[r2SCAN+rVV10] clean molybdenum (110) surface, reaction Si(OH)(OtBu)3 → Si(OH)(OtBu)2* + OtBu* (Si(OH)(OtBu)3 = tris(tert-butoxy)(hydroxy)silane) at a full inhibitor layer of aniline (bound by aniline → C6H6N* + ½ H2; 2.6 per nm²), less one molecule per cell,, 1.54 nm² supercell: Bader net atomic charge of the reacting Mo at the saddle point = 0.42 e, Bader net atomic charge of the reacting Si at the saddle point = 2.16 e, Bader net atomic charge of the reacting O at the saddle point = -1.18 e